Calculated properties

| Compound | Theory | Result |
|---|---|---|
| BaTe(100)/trigonal SiO₂(10-11), fit 2 | r2SCAN+rVV10 | shortest distance across 2.36 Å |
| CoPt(100)/Bi₄Ge₃O₁₂(110) | r2SCAN+rVV10 | shortest distance across 1.92 Å; interface dipole -0.334 eV |
| Fm-3m Au(100) on C2/m Y2Si2O7(110) | r2SCAN+rVV10 | shortest distance across 2.31 Å; interface dipole 0.679 eV |
| Zr(10-10)/Ba₄As₂O(001) | r2SCAN+rVV10 | shortest distance across 2.75 Å; interface dipole 1.57 eV |